Q: What does HSE06 give for a (110) slab of LaNiAu2 (Cmcm) (11.5-Å-thick slab)?
A: The calculated bandgap is 0.00 eV.

Task: estimate the HSE06 result for PtPd2Ag6 (C2/m).
Answer: calculated bandgap 0.00 eV

Q: What does r2SCAN give for CdHg3Mg4S2Se6 (Cm)?
A: The calculated bandgap is 0.70 eV.

Q: What does PBEsol give for a (10-10) slab of Cs2UI6 (P-3m1) (7.1-Å-thick slab) (remark: doubtful)?
A: The calculated bandgap is 0.00 eV.